Within r2SCAN meta-GGA, potassium copper cadmium fluoride (K2Cu3CdF12) (No. 166) is found to have a plasma energy of 1.27 eV, a square root of the mean-square Fermi velocity of 1.86 ×10⁵ m/s, a ρ_0 × λ of 73.8 ×10⁻¹⁶ Ω m², an ω_p,min of 0.05 eV, a Drude plasma energy (maximum over directions) of 1.56 eV and a resistivity × MFP along the best axis of 49.3 ×10⁻¹⁶ Ω m². lanthanum palladium germanide (LaPd5Ge2) (No. 71) was studied in r2SCAN meta-GGA, where its plasma energy equals 3.34 eV, its square root of the mean-square Fermi velocity equals 4.56 ×10⁵ m/s, its ρ_0 × λ equals 21.3 ×10⁻¹⁶ Ω m², its ω_p,min equals 3.00 eV, its Drude plasma energy (maximum over directions) equals 3.60 eV and its resistivity × MFP along the best axis equals 19.2 ×10⁻¹⁶ Ω m². barium strontium iron oxide (BaSrFeO4) (No. 63) was studied in r²SCAN+U, where its plasma energy equals 1.95 eV, its square root of the mean-square Fermi velocity equals 4.94 ×10⁵ m/s, its ρ_0 × λ equals 69.1 ×10⁻¹⁶ Ω m², its ω_p,min equals 0.56 eV, its Drude plasma energy (maximum over directions) equals 2.37 eV and its resistivity × MFP along the best axis equals 47.7 ×10⁻¹⁶ Ω m². CsMnThS3 (Cmcm) was studied in r²SCAN+rVV10, where its plasma energy equals 1.28 eV, its square root of the mean-square Fermi velocity equals 2.96 ×10⁵ m/s, its ρ_0 × λ equals 98.8 ×10⁻¹⁶ Ω m², its ω_p,min equals 0.25 eV, its Drude plasma energy (maximum over directions) equals 1.98 eV and its resistivity × MFP along the best axis equals 46.7 ×10⁻¹⁶ Ω m². hafnium niobium carbide (HfNbC2) (No. 166) was studied in r2SCAN meta-GGA, where its plasma energy equals 5.84 eV, its square root of the mean-square Fermi velocity equals 7.10 ×10⁵ m/s, its ρ_0 × λ equals 10.6 ×10⁻¹⁶ Ω m², its ω_p,min equals 5.75 eV, its Drude plasma energy (maximum over directions) equals 6.02 eV and its resistivity × MFP along the best axis equals 9.82 ×10⁻¹⁶ Ω m². magnesium tantalum aluminum boride (Mg2TaAlB8) (No. 191) was studied in r2SCAN meta-GGA, where its plasma energy equals 5.08 eV, its square root of the mean-square Fermi velocity equals 7.35 ×10⁵ m/s, its ρ_0 × λ equals 15.3 ×10⁻¹⁶ Ω m², its ω_p,min equals 3.12 eV, its Drude plasma energy (maximum over directions) equals 5.81 eV and its resistivity × MFP along the best axis equals 11.6 ×10⁻¹⁶ Ω m². Within r2SCAN meta-GGA, niobium vanadium gallium carbide (NbVGaC) (No. 164) is found to have a plasma energy of 3.76 eV, a square root of the mean-square Fermi velocity of 3.43 ×10⁵ m/s, a ρ_0 × λ of 14.2 ×10⁻¹⁶ Ω m², an ω_p,min of 2.16 eV, a Drude plasma energy (maximum over directions) of 4.34 eV and a resistivity × MFP along the best axis of 11.1 ×10⁻¹⁶ Ω m². Within r2SCAN meta-GGA, the Ba-Mg-In compound Ba4MgIn3 (No. 123) is found to have a plasma energy of 2.72 eV, a square root of the mean-square Fermi velocity of 4.22 ×10⁵ m/s, a ρ_0 × λ of 32.6 ×10⁻¹⁶ Ω m², an ω_p,min of 2.65 eV, a Drude plasma energy (maximum over directions) of 2.85 eV and a resistivity × MFP along the best axis of 32.0 ×10⁻¹⁶ Ω m². Mg2Ni12P7 (P-3) was studied in r2SCAN meta-GGA, where its plasma energy equals 2.96 eV, its square root of the mean-square Fermi velocity equals 2.38 ×10⁵ m/s, its ρ_0 × λ equals 14.7 ×10⁻¹⁶ Ω m², its ω_p,min equals 2.79 eV, its Drude plasma energy (maximum over directions) equals 3.27 eV and its resistivity × MFP along the best axis equals 12.7 ×10⁻¹⁶ Ω m². Within r2SCAN meta-GGA, titanium palladium carbide (Ti4PdC2) (No. 63) is found to have a plasma energy of 3.16 eV, a square root of the mean-square Fermi velocity of 3.13 ×10⁵ m/s, a ρ_0 × λ of 16.4 ×10⁻¹⁶ Ω m², an ω_p,min of 1.81 eV, a Drude plasma energy (maximum over directions) of 4.61 eV and a resistivity × MFP along the best axis of 8.22 ×10⁻¹⁶ Ω m². nickel gallium boride (Ni4GaB) (No. 71) was studied in r2SCAN meta-GGA, where its plasma energy equals 3.76 eV, its square root of the mean-square Fermi velocity equals 3.12 ×10⁵ m/s, its ρ_0 × λ equals 11.6 ×10⁻¹⁶ Ω m², its ω_p,min equals 2.98 eV, its Drude plasma energy (maximum over directions) equals 4.72 eV and its resistivity × MFP along the best axis equals 7.63 ×10⁻¹⁶ Ω m². V3La5O7Se6 (No. 59) was studied in r2SCAN meta-GGA, where its plasma energy equals 0.40 eV, its square root of the mean-square Fermi velocity equals 0.54 ×10⁵ m/s, its ρ_0 × λ equals 181 ×10⁻¹⁶ Ω m², its ω_p,min equals 0.17 eV, its Drude plasma energy (maximum over directions) equals 0.63 eV and its resistivity × MFP along the best axis equals 75.2 ×10⁻¹⁶ Ω m². Within r2SCAN meta-GGA, the Mn-Cu-Au compound MnCuAu4 (No. 12) is found to have a plasma energy of 5.79 eV, a square root of the mean-square Fermi velocity of 7.85 ×10⁵ m/s, a ρ_0 × λ of 12.3 ×10⁻¹⁶ Ω m², an ω_p,min of 5.06 eV, a Drude plasma energy (maximum over directions) of 6.43 eV and a resistivity × MFP along the best axis of 10.5 ×10⁻¹⁶ Ω m². Within r2SCAN meta-GGA, Au6ZnIn (P4/mmm) is found to have a plasma energy of 8.12 eV, a square root of the mean-square Fermi velocity of 12.0 ×10⁵ m/s, a ρ_0 × λ of 9.18 ×10⁻¹⁶ Ω m², an ω_p,min of 8.07 eV, a Drude plasma energy (maximum over directions) of 8.22 eV and a resistivity × MFP along the best axis of 9.03 ×10⁻¹⁶ Ω m². praseodymium rhodium germanide (Pr2Rh3Ge) (No. 166) was studied in r2SCAN meta-GGA, where its plasma energy equals 4.52 eV, its square root of the mean-square Fermi velocity equals 5.34 ×10⁵ m/s, its ρ_0 × λ equals 13.3 ×10⁻¹⁶ Ω m², its ω_p,min equals 3.93 eV, its Drude plasma energy (maximum over directions) equals 5.51 eV and its resistivity × MFP along the best axis equals 9.41 ×10⁻¹⁶ Ω m². the Ca-Zn-Ga compound Ca2ZnGa (No. 123) was studied in r2SCAN meta-GGA, where its plasma energy equals 4.67 eV, its square root of the mean-square Fermi velocity equals 6.61 ×10⁵ m/s, its ρ_0 × λ equals 16.2 ×10⁻¹⁶ Ω m², its ω_p,min equals 3.93 eV, its Drude plasma energy (maximum over directions) equals 5.88 eV and its resistivity × MFP along the best axis equals 11.5 ×10⁻¹⁶ Ω m². Within r2SCAN meta-GGA, Y3MgAg (Cmcm) is found to have a plasma energy of 2.58 eV, a square root of the mean-square Fermi velocity of 2.81 ×10⁵ m/s, a ρ_0 × λ of 22.8 ×10⁻¹⁶ Ω m², an ω_p,min of 1.88 eV, a Drude plasma energy (maximum over directions) of 2.99 eV and a resistivity × MFP along the best axis of 18.0 ×10⁻¹⁶ Ω m². lanthanum platinum gold germanide (La2PtAuGe4) (No. 38) was studied in r2SCAN meta-GGA, where its plasma energy equals 3.36 eV, its square root of the mean-square Fermi velocity equals 5.17 ×10⁵ m/s, its ρ_0 × λ equals 24.9 ×10⁻¹⁶ Ω m², its ω_p,min equals 2.50 eV, its Drude plasma energy (maximum over directions) equals 4.09 eV and its resistivity × MFP along the best axis equals 19.0 ×10⁻¹⁶ Ω m². yttrium iron cobalt silicide (Y2Fe3CoSi4) (No. 115) was studied in r2SCAN meta-GGA, where its plasma energy equals 2.95 eV, its square root of the mean-square Fermi velocity equals 3.22 ×10⁵ m/s, its ρ_0 × λ equals 19.6 ×10⁻¹⁶ Ω m², its ω_p,min equals 2.90 eV, its Drude plasma energy (maximum over directions) equals 3.06 eV and its resistivity × MFP along the best axis equals 18.6 ×10⁻¹⁶ Ω m². Within r2SCAN meta-GGA, the Ag-Au-Al compound AgAuAl (No. 187) is found to have a plasma energy of 6.91 eV, a square root of the mean-square Fermi velocity of 10.1 ×10⁵ m/s, a ρ_0 × λ of 11.8 ×10⁻¹⁶ Ω m², an ω_p,min of 5.68 eV, a Drude plasma energy (maximum over directions) of 7.44 eV and a resistivity × MFP along the best axis of 10.7 ×10⁻¹⁶ Ω m². the Zr-In-Ga compound Zr12In3Ga (No. 123) was studied in r2SCAN meta-GGA, where its plasma energy equals 3.41 eV, its square root of the mean-square Fermi velocity equals 3.80 ×10⁵ m/s, its ρ_0 × λ equals 16.5 ×10⁻¹⁶ Ω m², its ω_p,min equals 3.27 eV, its Drude plasma energy (maximum over directions) equals 3.48 eV and its resistivity × MFP along the best axis equals 15.7 ×10⁻¹⁶ Ω m². Within r2SCAN meta-GGA, Sc8P3NSe3 (No. 166) is found to have a plasma energy of 2.66 eV, a square root of the mean-square Fermi velocity of 3.08 ×10⁵ m/s, a ρ_0 × λ of 23.6 ×10⁻¹⁶ Ω m², an ω_p,min of 2.10 eV, a Drude plasma energy (maximum over directions) of 2.90 eV and a resistivity × MFP along the best axis of 20.2 ×10⁻¹⁶ Ω m². Within r2SCAN meta-GGA, the Mg-Zr-Pd compound Mg2ZrPd2 (No. 65) is found to have a plasma energy of 5.75 eV, a square root of the mean-square Fermi velocity of 5.98 ×10⁵ m/s, a ρ_0 × λ of 9.89 ×10⁻¹⁶ Ω m², an ω_p,min of 5.39 eV, a Drude plasma energy (maximum over directions) of 6.14 eV and a resistivity × MFP along the best axis of 9.08 ×10⁻¹⁶ Ω m². the Sr-Au-Al compound Sr2Au9Al3 (No. 15) was studied in r2SCAN meta-GGA, where its plasma energy equals 3.81 eV, its square root of the mean-square Fermi velocity equals 5.80 ×10⁵ m/s, its ρ_0 × λ equals 21.1 ×10⁻¹⁶ Ω m², its ω_p,min equals 3.09 eV, its Drude plasma energy (maximum over directions) equals 4.26 eV and its resistivity × MFP along the best axis equals 17.2 ×10⁻¹⁶ Ω m².